Computed values

crystal; symmetry; method; strongest Raman line [cm-1]; strongest Raman line percent of area; strongest Raman line efficiency [×10⁻⁹ per cm per sr]; total Raman efficiency [×10⁻⁹ per cm per sr]; mean electronic permittivity
TlAlMo2O8; P-3m1; r2SCAN; 373; 31; 220; 710; 3.26